Simulation summary

| compound | space group | system | theory | remark | result |
|---|---|---|---|---|---|
| MnGa2S4 | P-3m1 | - | DFT-LDA | not the ground state; doubtful: it includes the strain energy of another functional's geometry | E_f -0.73 eV/atom |
| C22H15Cl2O6P | P1, #1 | - | DD-RSH-CAM | - | calculated VBM–CBM gap 6.21 eV |
| BSb | P42/mnm, #136 | - | DFT (PBEsol) | - | calculated lowest direct band-gap energy E_dir 0.710 eV |
| C5H8N4O4 | Cc | - | SevenNet-0+D3(BJ) (machine-learned potential) | - | frequency of the lowest Γ-point optical mode (negative values denote imaginary frequencies) 65.92 cm^-1 |
| manganese copper germanide (Mn2CuGe) | P4/mmm, #123 | ++−− spin pattern | DFT-LDA | - | net spin moment 0.00 μB/atom |
| copper titanium oxide (CuTiO3) | Pnma, #62 | - | DFT (PBEsol) | - | V/N 9.7 Å³/atom |
| Sc-Au-Cu compound Sc4Au3Cu | P4/mmm, #123 | +1.5% (001) biaxial strain | r2SCAN meta-GGA | - | length of lattice vector a 3.400 Å; c lattice constant 13.22 Å; volumetric mass density 9.062 g cm⁻³; mean nearest-neighbor separation 2.908 Å; shortest Cu–neighbor distance in the first coordination shell 2.864 Å; largest Cu–ligand distance in the first coordination shell 2.864 Å |
| Cd7BeS6Se2 | P3m1, #156 | +1% (11-20) biaxial strain | GLLB-SC | - | calculated VBM–CBM gap 1.54 eV |
| hafnium zirconium titanium oxide (HfZrTi2O8) | P422, #89 | - | DFT (PBEsol) | - | V/N 10.3 Å³/atom |
| palladium lead sulfide (PdPbS) | Pca21, #29 | lattice parameters set to PdSnS values | r2SCAN meta-GGA | - | Debye temperature (elastic) 256.4 K |
| B1 GeC | - | - | DFT-LDA | doubtful: it includes the strain energy of another functional's geometry | E_f 1.27 eV/atom |
| Rh4Ni2In2BC | I4/mmm, #139 | - | vdW-DF-C09 | - | DOS within ~0.2 eV of E_F 0.476 states/eV per atom |
| sodium lutetium scandium telluride (Na2LuScTe4) | P2/m, #10 | - | r2SCAN meta-GGA | - | bulk modulus B_0 35 GPa |
| ordered CdSe0.75Te0.25 | Cm, #8 | - | mBJ | - | conduction-band effective mass 0.17 m_0 |
| gold copper silicide (Au3Cu4Si) | P4/mmm, #123 | at 6 GPa | r2SCAN meta-GGA | - | V/N 13.6 Å³/atom |
| CaMgAg3AuIn2 | R-3m, #166 | - | SevenNet-0 (machine-learned potential) | - | E_f -0.29 eV/atom |
| sodium indium bismuth iodide (Na2InBiI6) | R3, #146 | under biaxial strain of +1% in the (0001) plane, other dimensions fixed | GLLB-SC | - | hole eff. mass (directional harmonic avg.) 0.522 m_0 |
| nickel iron sulfide (Ni3FeS4) | I-42m, #121 | - | DFT (PBEsol) | without LO-TO splitting | highest phonon wavenumber at q = 0 (without LO–TO splitting) 435 cm^-1 |
| zirconium tin platinum selenide (ZrSnPt3Se10) | P3m1, #156 | - | rVV10 | - | V/N 23.7 Å³/atom |
| magnesium lutetium tungsten oxide (Mg2LuWO6) | C2/m, #12 | - | r2SCAN meta-GGA | - | DOS within ~0.2 eV of E_F 0.448 states/eV per atom |
| strontium scandium oxide (Sr2Sc2O5) | P4/mmm, #123 | - | DFT (PBEsol) | - | G_VRH 30.25 GPa; Young's modulus (Voigt–Reuss–Hill average) 83.79 GPa; stiffness matrix element C11 175.8 GPa; stiffness matrix element C12 172.2 GPa; stiffness matrix element C13 66.88 GPa |
| EuCuSF | P4/nmm | +1% uniaxial strain along [001] | DFT-LDA | - | net spin moment 1.75 μB/atom |
| Ru-Ag-Cu compound Ru2AgCu3 | Amm2, #38 | under uniaxial strain of +1.5% in the [001] direction | r2SCAN meta-GGA | - | largest Cu–ligand distance in the first coordination shell 2.941 Å; strain averaged over the two transverse directions -0.489 % |
| lanthanum yttrium scandium oxide (LaY5Sc2O12) | P1, #1 | - | rSCAN | - | calculated lowest direct band-gap energy E_dir 4.975 eV |